Simulation summary

* CuNbSi (#189): r²SCAN formation enthalpy -0.4 eV/atom
* Nb6AsS7 (#174): r²SCAN formation enthalpy -1.2 eV/atom
* Ba3SrTi4O12 (I4mm): r2SCAN+rVV10 formation enthalpy -3.5 eV/atom
* BeLiP (#129): r2SCAN+rVV10 formation enthalpy -0.7 eV/atom
* Ir2SiO6 (Cmmm): HSE formation enthalpy -1.3 eV/atom
* HfTl2O3 (#63): r²SCAN formation enthalpy -2.1 eV/atom
* Ac4SiP2Se (#123): r2SCAN+rVV10 formation enthalpy -1.6 eV/atom
* Pt3AgSn4 (P-3m1): r²SCAN formation enthalpy -0.4 eV/atom
* IrMoB (#186): r²SCAN formation enthalpy -0.2 eV/atom
* ordered In0.25Al0.75Sb (#121): r²SCAN formation enthalpy -0.3 eV/atom
* Ba7Cu4PdIr4O24 (Cmm2): r2SCAN+U formation enthalpy -1.7 eV/atom
* Mo2Rb6O9 (#225): r²SCAN formation enthalpy -2.1 eV/atom